We ran DFT-PBEsol on TiMn4Mo5 (P4/mmm) and found that its elastic constant C13 is 206.1 GPa, its elastic constant C33 is 224.3 GPa, its elastic constant C44 is 73.50 GPa, its largest local magnetic moment (spin contribution) is 0.913 Bohr magnetons, its ν (Hill average) is 0.402 and its polycrystalline P-wave velocity is 5.585 km/s.
When tetragonal CdCu2I4 (I-42m, No. 121) is calculated with GFN1-xTB (tight binding), the elastic constant C13 is 13.93 GPa, the elastic constant C33 is 28.99 GPa, the elastic constant C44 is 13.17 GPa, the ν (Hill average) is 0.265, the polycrystalline P-wave velocity is 2.537 km/s and the transverse sound velocity vt of the polycrystalline aggregate is 1.435 km/s.
We ran hybrid DFT (HSE06) on rhombohedral OScSi (R-3m, No. 166) and found that its elastic constant C13 is 73.74 GPa, its elastic constant C33 is 195.5 GPa, its elastic constant C44 is 86.30 GPa, its ν (Hill average) is 0.252, its polycrystalline P-wave velocity is 8.120 km/s and its transverse sound velocity vt of the polycrystalline aggregate is 4.678 km/s.
We ran DFT (r2SCAN) on Cd3MgSe4 (R3m) and found that its elastic constant C13 is 35.42 GPa, its elastic constant C33 is 81.65 GPa, its elastic constant C44 is 13.65 GPa, its ν (Hill average) is 0.360, its polycrystalline P-wave velocity is 3.797 km/s and its transverse sound velocity vt of the polycrystalline aggregate is 1.778 km/s.
When tetragonal Ni2Pd5Sb (I4/mmm, No. 139) is calculated with DFT-PBEsol, the elastic constant C13 is 173.5 GPa, the elastic constant C33 is 220.2 GPa, the elastic constant C44 is 90.49 GPa, the largest local magnetic moment (spin contribution) is 0.580 Bohr magnetons, the ν (Hill average) is 0.365 and the polycrystalline P-wave velocity is 4.866 km/s.
When trigonal BrPPo (P3m1, No. 156) is calculated with r²SCAN+D3(BJ), the elastic constant C13 is 14.13 GPa, the elastic constant C33 is 31.54 GPa, the elastic constant C44 is 24.38 GPa, the ν (Hill average) is 0.202, the polycrystalline P-wave velocity is 3.034 km/s and the transverse sound velocity vt of the polycrystalline aggregate is 1.855 km/s.
When tetragonal PdTa (P4/mmm, No. 123) is calculated with hybrid DFT (HSE06), the elastic constant C13 is 150.5 GPa, the elastic constant C33 is 366.0 GPa, the elastic constant C44 is 120.7 GPa, the ν (Hill average) is 0.344, the polycrystalline P-wave velocity is 4.676 km/s and the transverse sound velocity vt of the polycrystalline aggregate is 2.283 km/s.
When cubic Co2PbV (Fm-3m, No. 225) is calculated with HSE12s (remark: doubtful), the elastic constant C13 is 68.97 GPa, the elastic constant C33 is 72.46 GPa and the elastic constant C44 is 69.23 GPa.
When trigonal BeNa2P2Sn (P3m1, No. 156) is calculated with N12, the elastic constant C13 is 11.69 GPa, the elastic constant C33 is 59.21 GPa, the elastic constant C44 is 6.75 GPa and the ν (Hill average) is 0.281.
We ran DFT-PBEsol on tetragonal AgCdPS4 (I-4, No. 82) and found that its elastic constant C13 is 33.20 GPa, its elastic constant C33 is 51.66 GPa, its elastic constant C44 is 16.84 GPa, its ν (Hill average) is 0.342, its polycrystalline P-wave velocity is 3.635 km/s and its transverse sound velocity vt of the polycrystalline aggregate is 1.781 km/s.
When tetragonal CuGe2MnSr (I-4m2, No. 119) is calculated with DFT-PBEsol, the elastic constant C13 is 53.55 GPa, the elastic constant C33 is 119.4 GPa, the elastic constant C44 is 54.70 GPa, the largest local magnetic moment (spin contribution) is 3.189 Bohr magnetons, the magnetocrystalline anisotropy K per atom (K > 0 for an easy axis) is -0.007 meV/atom and the magnetocrystalline anisotropy energy density (positive for an easy axis) is -0.064 MJ/m³.
When rhombohedral Al3In4P6Sb (R3m, No. 160) is calculated with DFT-PBEsol, the elastic constant C13 is 38.67 GPa, the elastic constant C33 is 132.4 GPa, the elastic constant C44 is 30.22 GPa, the ν (Hill average) is 0.285, the theoretical Vickers hardness (Hv, empirical model) is 5.226 GPa and the polycrystalline P-wave velocity is 5.285 km/s.
We ran DFT-PBEsol on tetragonal Cl4I2TeTl2 (I4/m, No. 87) and found that its elastic constant C13 is 10.74 GPa, its elastic constant C33 is 30.94 GPa, its elastic constant C44 is 7.26 GPa and its ν (Hill average) is 0.296.
When ZnSnO3 (R32) is calculated with DFT-PBEsol, the elastic constant C13 is 111.1 GPa, the elastic constant C33 is 246.6 GPa, the elastic constant C44 is 52.95 GPa, the ν (Hill average) is 0.351, the polycrystalline P-wave velocity is 6.040 km/s and the transverse sound velocity vt of the polycrystalline aggregate is 2.895 km/s.
When hexagonal GaGeMn6 (P-6m2, No. 187) is calculated with DFT-PBEsol, the elastic constant C13 is 128.8 GPa, the elastic constant C33 is 390.1 GPa, the elastic constant C44 is 44.91 GPa, the largest local magnetic moment (spin contribution) is 1.302 Bohr magnetons, the ν (Hill average) is 0.409 and the polycrystalline P-wave velocity is 5.543 km/s.
When tetragonal CoFe4NiPd2 (I4/mmm, No. 139) is calculated with DFT (r2SCAN), the elastic constant C13 is 159.6 GPa, the elastic constant C33 is 250.2 GPa, the elastic constant C44 is 94.45 GPa, the largest local magnetic moment (spin contribution) is 3.134 Bohr magnetons, the orbital part of the moment on the most strongly magnetic element is 0.060 Bohr magnetons and the ν (Hill average) is 0.352.